First-principles data

According to DFT-PBEsol, YCuBi2 (P4/nmm, tetragonal) (remark: without LO-TO splitting) has a top zone-centre optical mode of 152 cm⁻¹.

At the EAM (force field) level, TiCo2Al2 (R3m) (remark: doubtful: it relaxed to a cell whose proportions differ from the given one's by over 8%; without LO-TO splitting) shows a top zone-centre optical mode of 298 cm⁻¹.

At the DFT-PBEsol level, MgY2S3 (P-3m1, trigonal) (remark: without LO-TO splitting) shows a top zone-centre optical mode of 349 cm⁻¹.

According to DFT-PBEsol, Sc2NbZn (P4/mmm) (remark: without LO-TO splitting) has a top zone-centre optical mode of 230 cm⁻¹.